In the lab, the (001) surface of Al (Fm-3m) shows a work function of 4.41 eV (fcc, (001) face). With MS2, we obtain for a (001)-oriented Al surface (4.0 Å film) a work function of 4.45 eV.
As measured, TiO2 (rutile, P42/mnm) has a mean surface energy of 2.2 J/m² (calorimetry). Calculations on the (010) surface of TiO2-II (Pbcn) (5.5 Å film) with DFT (PBEsol) yield a surface energy γ of 0.97 J m-2.
Calculations on a (11$\bar{2}$0)-oriented ordered LiTa$_{0.5}$Nb$_{0.5}$O$_{3}$ surface (#148) (7.7 Å film) with DFT (PBEsol) yield a mean distance to the closest neighbouring atom of 1.921 angstrom, a separation of the film's two opposite outermost atomic planes of 7.327 angstrom and a smallest interatomic separation of 1.771 angstrom.
With PBE+D3(BJ), we obtain for the neutral Te vacancy (site 3 of 4) in WSTe (#156) (36-atom cell, from the pure elements) a defect formation energy of 2.21 eV.
With DFT (PBEsol), we obtain for the (100) surface plane of TiVO$_{4}$ (titanium vanadium oxide) (#119) (5.7 Å film) a mean density of states in a window of roughly ±0.2 eV centred on E$_{F}$ of 0.290 states/eV per atom, a near-E$_{F}$ spin polarization of 78.99 % and a largest local magnetic moment (spin contribution) of 0.834 μB.
With DFT (PBE), we obtain for ordered Ga$_{0.5}$Al$_{0.5}$P$_{0.5}$Sb$_{0.5}$ (#160) a unit cell dimension a of 4.157 angstrom and a unit-cell edge length c of 20.42 angstrom.
With DFT (PBEsol), we obtain for a (100)-oriented perovskite YCrO$_{3}$ surface (5.5 Å film) (remark: not the ground state) an electron affinity χ of 3.41 eV.
With SevenNet-0 (machine-learned potential), we obtain for PtNiAl$_{3}$ intermetallic (#156) (remark: without LO-TO splitting) an ω$_{max}$(Γ) of 314 1/cm.